Computed values

1. MgHgZnS3 (Imm2, #44), (010) facet, 6.0 Å film: DFT (LDA) (remark: doubtful: it includes the strain energy of another functional's geometry) surface energy 0.7 J m⁻²
2. Sc3In3Al2N8 (P3m1, #156), neutral interstitial O atom (O_i), 32-atom cell: r²SCAN+rVV10 calculated largest Eg near the Fermi energy 1.846 eV, calculated HOMO-LUMO gap 1.846 eV
3. MnFe2PtNi2 (P4mm, #99), (110) facet, 3.7 Å film: HISS (remark: not the ground state; doubtful: the cells may be in different spin or electronic states, so their differences needn't come from the stated change) DOS near EF (about ±0.2 eV) 0.224 states/eV per atom, spin polarisation of the electronic states near the Fermi level 13.83 %, maximum local spin moment 4.375 μ_B
4. Mo2RhCo (Pmmm, #47): DFT (r2SCAN) mean atomic volume 14 Å^3/atom
5. HfNi4Si2 (P42/mnm, #136), neutral vacant Ni site (Va_Ni), 28-atom cell: AM05 DOS near EF (about ±0.4 eV) 0.750 states/eV per atom
6. Hf2CoRh (P4/mmm): PBEsol+DMFT max. long-lived d moment (PM state) 0.459 μ_B, largest unscreened (instantaneous) d-shell local moment 1.473 μ_B, quasiparticle mass renormalization 1.383
7. PoSbI (C2/m, #12), Se replacing I (Se_I), 1 in 12: r²SCAN+D4 calculated largest Eg near the Fermi energy 0.437 eV, calculated HOMO-LUMO gap 0.000 eV
8. Ba4AgGe (C2/c, #15), (001) facet, 9.2 Å film: HISS calculated band-gap energy 0.0 eV
9. VNi3 (P63/mmc, #194), (0001) facet, 8.2 Å film: r²SCAN+rVV10 surface energy 2.7 J m⁻²
10. Ru2BiPb3 (C2/m, #12): DFT-PBEsol incompressibility 44 GPa
11. Ba2AuSb (P4/mmm), neutral Au vacancy, 32-atom cell: hybrid DFT (HSE06) DOS near EF (about ±0.4 eV) 0.277 states/eV per atom
12. CdHgS2 (Pmc21, #26): DFT (r2SCAN) mean atomic volume 26 Å^3/atom
13. BaSrIrGa (Cm, #8): DFT-PBEsol DOS near EF (about ±0.4 eV) 0.836 states/eV per atom, Hill-averaged shear modulus GH 6.28 GPa, Young's modulus (Voigt–Reuss–Hill average) 17.29 GPa, VRH Poisson's ratio 0.378, longitudinal sound velocity vl (polycrystalline) 2.301 km s⁻¹, isotropic aggregate VS 1.021 km s⁻¹
14. LaSn (Cmcm): DFT-PBEsol DOS near EF (about ±0.2 eV) 0.825 states/eV per atom, Fermi velocity averaged over the Fermi surface 3.119 10⁵ m/s
15. MoWPd2Pt2 (Pmm2): DFT-PBEsol ΔHf -0.3 eV atom⁻¹
16. BaSrPt2Al3 (Cm, #8): DFT-PBEsol longitudinal sound velocity vl (polycrystalline) 3.999 km s⁻¹, isotropic aggregate VS 2.174 km s⁻¹, Debye temperature ΘD from the average sound velocity 255.5 K
17. Nb4VRu (P4/mmm, #123): DFT-PBEsol DOS near EF (about ±0.4 eV) 0.909 states/eV per atom
18. CdHg2STe2 (Cmc21), (010) surface, 7.7 Å film: hybrid DFT (HSE06) calculated band-gap energy 1.6 eV
19. Pd5Au2Ag (Pbam, #55), Cd replacing Ag (Cd_Ag), 1 in 4: EV93 DOS near EF (about ±0.4 eV) 1.011 states/eV per atom
20. Pb4Sn4Se2TeS5 (Pm, #6): vdW-DF3-opt2 (remark: doubtful: it includes the strain energy of another functional's geometry) ΔHf -0.5 eV atom⁻¹
21. CaPtAl (Pnma), (100) surface, 7.1 Å film: DFT (r2SCAN) DOS near EF (about ±0.2 eV) 0.678 states/eV per atom
22. CoCuSn6 (R-3, #148), (10-10) facet, 3.5 Å film: BEEF-vdW DOS near EF (about ±0.2 eV) 0.555 states/eV per atom
23. tetragonal spinel ZnV2O4, Na replacing vanadium (Na_V), 1 in 8: HSE12 (remark: not the ground state) DOS near EF (about ±0.4 eV) 0.000 states/eV per atom, net spin magnetisation per cell 12 μ_B, maximum local spin moment 1.638 μ_B
24. Y4RuIr2 (R-3m, #166), neutral Y-on-Ir antisite (Y_Ir), 28-atom cell: SOGGA11 DOS near EF (about ±0.4 eV) 0.583 states/eV per atom
25. Mg2AuAg (P4/mmm, #123), Cd replacing Mg (Cd_Mg), 1 in 16: r²SCAN-L (remark: doubtful: it includes the strain energy of another functional's geometry) substitution energy E_sub 0.5 eV
26. LaZnNiGe2 (I-4m2, #119): DFT (r2SCAN) a-axis length 4.186 Å, cell parameter along the c axis 10.37 Å, crystal density 7.459 g/cm3, mean NN distance 2.617 Å, smallest interatomic separation 2.464 Å
27. RuPd5GeSi2 (Amm2, #38), (110) facet, 3.5 Å film: DFT-PBEsol work function Φ 4.7 eV
28. Sr3Al2Sn2 (Immm, #71), (100) facet, 11.1 Å film: DFT (r2SCAN) mean NN distance 3.001 Å, film thickness measured between the outermost atomic centers 9.262 Å, smallest interatomic separation 2.509 Å
29. SrPdSi (P213, #198): hybrid DFT (HSE06) (remark: doubtful: it includes the strain energy of another functional's geometry) ΔHf -0.8 eV atom⁻¹
30. Ti2InS (R-3m, #166), Zr replacing Ti (Zr_Ti), 1 in 14: PET-OMat-S (machine-learned potential) substitution energy E_sub -0.2 eV
31. Ba2SrAu6 (P-31m, #162): DFT (r2SCAN) (remark: doubtful: the average over energy may be far from the value at the Fermi level itself, and can even change the other way) DOS near EF (about ±0.4 eV) 0.324 states/eV per atom
32. Ca3Pd2In3Ge (P-62m, #189), (10-10) facet, 19.7 Å film: DFT (r2SCAN) work function Φ 3.0 eV